Calculated properties

With PET-MAD-S 1.6 (machine-learned potential), we obtain for BiSr in Cmcm, No. 63 (remark: doubtful: it relaxed to a cell whose proportions differ from the given one's by over 8%) an energy of formation of -0.90 eV/atom.
Calculations on GaIn3SSe3 in P3m1, No. 156 with PET-OMat-S+D3(BJ) (machine-learned potential) yield an energy of formation of -0.52 eV/atom.